PBEsol run on Co2 Fe1 (space group P-6m2), (11-20)-oriented surface, 6.1 Å film finished: density of states within about 0.2 eV of the Fermi level = 0.971 states/eV per atom, spin polarisation near the Fermi level = -63.83 %, largest spin moment on one atom = 2.845 μB
PBEsol run on elemental ruthenium (space group Fm-3m) finished: density of states within about 0.2 eV of the Fermi level = 1.045 states/eV per atom, mean Fermi velocity = 6.957 10⁵ m/s
PBE run on rutile vanadium(IV) oxide, (001)-oriented surface, 4.2 Å film finished: density of states within about 0.2 eV of the Fermi level = 0.340 states/eV per atom, spin polarisation near the Fermi level = 99.00 %, largest spin moment on one atom = 0.774 μB
PBE+D3(BJ) run on lanthanum carbide, (001) slab, about 13 Å thick, with Ge for the outermost C finished: density of states within about 0.2 eV of the Fermi level = 0.344 states/eV per atom
PBE run on ordered Ge0.5Sn0.5C (space group R3m), (11-20)-oriented surface, 5.1 Å film finished: density of states within about 0.2 eV of the Fermi level = 0.280 states/eV per atom
PBE run on C1 Si1 V2 (space group R-3m), (11-20)-oriented surface, 7.2 Å film finished: density of states within about 0.2 eV of the Fermi level = 0.901 states/eV per atom
r²SCAN run on Al1 Cu1 (space group R-3m) finished: density of states within about 0.2 eV of the Fermi level = 0.298 states/eV per atom
LDA run on S1 Se1 Ti1 (space group P6_3mc), 2D slab, 5 layers (remark: doubtful: the k-mesh, or the interpolation on it, may be too coarse) finished: density of states within about 0.2 eV of the Fermi level = 0.286 states/eV per atom
optB88-vdW run on fcc aluminium, (001)-oriented surface, 10.0 Å film (remark: doubtful) finished: density of states within about 0.2 eV of the Fermi level = 0.450 states/eV per atom
PBE+D3(BJ) run on B2 S2 Te1 (space group P-3m1), 2D slab, 2 layers (remark: doubtful: differences from other cells or methods may come from unequal k-meshes, smearings or other settings) finished: density of states within about 0.2 eV of the Fermi level = 0.298 states/eV per atom
PBE run on Nb2 W1 (space group Fmmm), (001)-oriented surface, 20.6 Å film finished: density of states within about 0.2 eV of the Fermi level = 0.883 states/eV per atom
PBE run on ordered Ta0.5Nb0.5C (space group R-3m) finished: density of states within about 0.2 eV of the Fermi level = 0.334 states/eV per atom, mean Fermi velocity = 7.663 10⁵ m/s